First-principles data

crystal & symmetry & case & functional & result \\
\hline
ScYS$_2$ & R$\bar{3}$m & - & r²SCAN & elongation of the equilibrium crystal shape 1; particle flatness (Wulff model) 1; percentage area of the main crystallographic form in the equilibrium habit 100 %; mean specific surface energy of the Wulff polyhedron 0.622 J/m2; formation energy of a 5-nanometer particle -2.061 eV per atom; sphericity of the Wulff shape 0.81 \\
Ga$_3$Ta$_2$Zr$_3$ & P6$_3$/mcm & - & r²SCAN & volume 18.8 Å3/atom \\
SnHgCu$_2$TeS$_3$ & Cm & cobalt in an interstitial position & the study of a defect (r2SCAN, against HSE06's band edges) & ΔH$_f$ of the defect at E$_F$ = E$_{VBM}$ + E$_g$/2 in its most favorable growth limit 1.49 eV; formation energy of the interstitial with the Fermi level at midgap, referenced to the pure element 1.25 eV \\
KNaZnP2O7 & P21/c & - & r²SCAN & volume 14.1 Å3/atom \\